Simulation summary

Calculations on Lu5Ir2 (space group C2/c, #15) (r2SCAN-relaxed structure, b < c < a) with LAK yield a ⟨v_F⟩ of 2.43 ×10⁵ m/s.

Calculations on the reaction Si-O + HF → Si-F + H-O of one molecule with one Si-O bond in B-doped silica glass with B/Si = 4/15 (simulated as Si30B8O72) (scission of a representative 1.61 Å bond, with 4 O around the attacked silicon and 2 Si subtending 148° at the leaving oxygen) with r2SCAN on r2SCAN+rVV10 geometries (remark: not checked against measurements; the glass is a bond-switching model) yield a pre-reactive complex energy relative to the separated reactants (free molecule and empty glass) of -0.33 eV.

With LDA, we obtain for a 4-layer stack of MoS2 in AbA CaC AcA CbC stacking (sites lettered from the bottom, anions in capitals) (remark: not checked against measurements) a vdW gap d_vdW between layers 1 and 2 from the bottom (atomic plane to atomic plane) of 2.895 Å, a vdW gap d_vdW between layers 2 and 3 from the bottom (atomic plane to atomic plane) of 2.931 Å and a vdW gap d_vdW between layers 3 and 4 from the bottom (atomic plane to atomic plane) of 2.895 Å.

Calculations on K2Ni12As7 (space group P-6) (r2SCAN structure) with r2SCAN + spin-orbit coupling + Boltzmann transport with a constant relaxation time (remark: the same calculation in r2SCAN missed its lab check on Hall coefficients for a constant mean free path; the mean Hall coefficient's sign depends on the scattering that is assumed; so anisotropic that a polycrystal's value can lie far from the mean) yield an initial slope dρ_H/dB of the ordinary Hall resistivity for B ∥ a at 295 K (negative if electron-like) of -2.41 ×10⁻¹⁰ m³/C, a 295 K low-field ordinary Hall coefficient (B along c, electrons negative, holes positive) of 4.96 ×10⁻¹⁰ m³/C and an orientation-averaged normal Hall coefficient at 295 K (low field, negative for n-type conduction) of 0.050 ×10⁻¹⁰ m³/C.

Calculations on gaseous InMe(OAc) (name: (acetato)(methyl)indium) with ωB97M-V without VV10//ωB97X-D3(BJ) yield a μ of 0.21 D.

Calculations on HF-mediated Si–C bond scission in the SiCN model cluster Si(NH2)3-CH2SiH3 in water (explicit solvation by 3 further H2O, 1 mol dm⁻³ etchant, by an associative mechanism) with ωB97M-V/C-PCM//B3LYP-D4 (remark: this method missed its lab check) yield a Gibbs free energy of the product complex relative to the separated reactants at 25 °C of -118.1 kJ mol⁻¹.

With HSE06 + Boltzmann transport with a constant mean free path, we obtain for LiPt (space group P-6m2, #187) (r2SCAN-optimized geometry) (remark: not checked against measurements) a three-axis average of the transverse orbital MR at a field-mean free path product of 100 T nm of 0.41 %, a three-axis average of the transverse orbital MR at a field-mean free path product of 1000 T nm of 15 %, an ordinary (orbital) longitudinal magnetoresistance averaged over three axes at a field–mean-free-path product of 100 T nm of 0.011 % and an ordinary (orbital) longitudinal magnetoresistance averaged over three axes at a field–mean-free-path product of 1000 T nm of 0.34 %.

With r²SCAN, we obtain for a CuInP2S6-type monolayer of CuInP2S6 (at +4% biaxial strain, relaxed from a polar start, dipole pointing up) (remark: the same calculation in r2SCAN+rVV10 missed its lab check) a height of the mobile cation above the layer's middle of 1.379 Å.

With r²SCAN, we obtain for interstitial H near the interface of orthorhombic Hf0.5Zr0.5O2(100) on amorphous SiO2 (2.8 Å into the amorphous SiO2 from interface 2, bonded to 1 O at charge +1, bonded to 1 Si + 1 Zr at charge -1, Fermi level at the VBM of orthorhombic Hf0.5Zr0.5O2, against H2 molecules) (remark: one site in one model; its depth differs with its charge; not checked against measurements) a formation energy for a defect charge of +1 of -1.98 eV and a formation energy for a defect charge of -1 of 3.79 eV.

Calculations on the ionizing collision of an electron with a free (CF3)2CHOH molecule producing CF3CH(O)CF3 + H⁺ + 2e (parent molecule: hexafluoroisopropanol) with PBE0-D3(BJ)//ωB97X-D3(BJ) yield an E_th (thermochemical, 0 K) of 18.10 eV.

Calculations on the ligand transfer F* + CCl4 → Cl* + CFCl3, which hands Cl to a top Ga atom (originally bonded to 3 F and 2 O) on fluorinated β-Ga2O3(010), with 11.6 F per nm² (1.37 nm² cell) with HSE06-D3(BJ)//r2SCAN+rVV10 (remark: not checked against measurements; the surface is metastable, as it has a lower form) yield an adsorption energy of the unreacted molecule (negative = exothermic) of -0.58 eV and an energy of reaction from the isolated reactants to the adsorbed products, without desorption of -0.56 eV.

Calculations on a Zn atom (bonded to 3 O; to 4 O without the defect; 2.12 Å from the defect) at an O vacancy (charge 0; the missing O was bonded to 1 In and 2 Zn; nearest metals Zn at 1.6 Å, In at 1.8 Å, Zn at 2.1 Å, Zn at 3.8 Å and In at 4.0 Å) in low-density amorphous InGaZnO4 (5.24 g/cm³) with HSE06 on r2SCAN geometries (remark: such values missed their lab check; a learned potential made the glass) yield an electric quadrupole interaction constant C_Q(⁶⁷Zn) of 34.8 MHz.

Calculations on WHCl5 adsorbed on W(110) with rev-vdW-DF2 (remark: a pose with a barely broken bond is lower; some starts fell apart, so it may be short-lived) yield a shortest adsorbate-surface W-W bond length of 2.59 Å, a d_min(Cl–W), adsorbate Cl to surface W of 2.55 Å, a d_min(H–W), adsorbate H to surface W of 1.87 Å, a maximum W-Cl bond length within the adsorbate of 2.67 Å and a d_W–H of the adsorbed species of 1.84 Å.

With ωB97M-V//r2SCAN+rVV10, we obtain for the reaction O-H* + HfCp(NMe2)3 → O-Hf(C5H5)(NMe2)2* + HNMe2 (HfCp(NMe2)3 = (cyclopentadienyl)tris(dimethylamido)hafnium) at a full inhibitor layer of CF3COOH (bound by CF3COOH + OH* → C2O2F3* + H2O; 4.2 per nm²) on amorphous HfO2 with 6.7 OH per nm² (1.19 nm² cell) (remark: not checked against measurements; an unconfirmed saddle; one patch of a glass that a learned potential made) an E_TS − E(separated reactants) of 0.92 eV, an E_TS − E_IS, with the adsorbed state as initial state (IS) of 1.71 eV and a transition-state destabilization by the inhibitor (positive if raised), inhibited minus uninhibited surface at their respective best sites of 2.73 eV.

Calculations on the reaction Al(CH3)3* → Al(CH3)2* + CH3* on Ru(0001) precovered with 5.9 CH3 per nm² (1.02 nm² cell) with harmonic transition-state theory on rev-vdW-DF2 (remark: this method missed its lab check on clean surfaces' barriers; the layer rearranges into a higher form than its reference, and a lower one may exist; may be too fast, as any rise to the separated fragments isn't counted) yield a log10 of the forward rate constant in s⁻¹ at 200 °C of 10.6, a log10 of the forward rate constant in s⁻¹ at 300 °C of 11.1, a log10 of the forward rate constant in s⁻¹ at 400 °C of 11.5 and a log10 γ (reaction probability per gas-phase collision with the surface, no blocking by the layer, 300 °C) of 0.0.

Calculations on interstitial Ru in monoclinic ZrO2 (space group P21/c) (with the pure elements as reservoirs) with HSE06 (remark: a lower state may be missing; an unsure finite-size correction; a hybrid suits this metal reservoir poorly; not checked against measurements) yield a ΔE_f(q = +5) with the Fermi energy at the VBM of -5.62 eV.